First-principles data

| Crystal | Symmetry | System | Method | Remark | Result |
|---|---|---|---|---|---|
| Zr6Ta3IrRh2 | No. 65 | - | hybrid DFT (HSE06) | - | ΔH_f -0.47 eV atom⁻¹ |
| V6Sn2O | No. 225 | - | DFT (r2SCAN) | - | average volume per atom 13.9 Å3/atom |
| Sr2CdSe2F2 | No. 115 | - | DFT (r2SCAN) | - | static dielectric constant 11.0 |
| Zr2BiSb | No. 160 | - | PET-MAD-S 1.6 (machine-learned potential) | - | average volume per atom 25.8 Å3/atom |
| CoPtSi4 | P4/mmm | at 3 GPa | DFT-PBEsol | - | bulk resistivity at room temperature 13.6 μΩ cm |
| Al2Te5 | Cc | on the lattice of In2Te5 | HSE06+D3(BJ) | - | calculated band-gap energy 1.29 eV |
| Zn2Ni3In | No. 166 | - | PET-OMat-S (machine-learned potential) | without LO-TO splitting | top zone-centre optical mode 342 cm⁻¹ |
| Ba3Lu2Se6 | No. 139 | - | DFT-PBEsol | - | harmonic average of the effective mass of holes over crystal directions 0.522 mₑ; Hill shear modulus 15.71 GPa; E_VRH 42.08 GPa; elastic stiffness coefficient c11 74.16 GPa; elastic stiffness coefficient c12 39.36 GPa |